We ran rVV10 on Sb2Se2Te in R3m (+2.4% uniaxial strain along [1-100], other dimensions held) and found that its frequency of the lowest Γ-point optical mode (negative values denote imaginary frequencies) is 36.77 cm⁻¹.

When Mg<sub>2</sub>Au<sub>3</sub>Sb in P-3m1 is calculated with r2SCAN, the E<sub>f</sub> is -0.34 eV/atom.

When WSnS<sub>2</sub>Se<sub>2</sub> in P-3m1 (on the lattice of VSnS2Se2) is calculated with LDA, the mean density of states in a window of roughly ±0.2 eV centred on E<sub>F</sub> is 0.263 states/eV per atom.

We ran PBEsol on Cs<sub>2</sub>CaZn<sub>2</sub>Se<sub>3</sub>S in Cm and found that its bulk modulus B<sub>0</sub> is 28 GPa.

We ran vdW-DF2 on Li<sub>2</sub>TiF<sub>6</sub> in Fm-3m (remark: without LO-TO splitting) and found that its highest phonon wavenumber at q = 0 (without LO–TO splitting) is 611 cm⁻¹.

When CsNa<sub>2</sub>InCl<sub>6</sub> in R3 is calculated with B3PW91, the calculated band-gap energy is 5.34 eV.

When CsMg4PAs2 in P4/mmm is calculated with PBEsol, the θ<sub>D</sub> from the mean sound velocity is 278.3 K.

When Ti<sub>3</sub>Ru in Fm-3m is calculated with MACE-MPA-0 (machine-learned potential), the volume is 15.6 A^3/atom.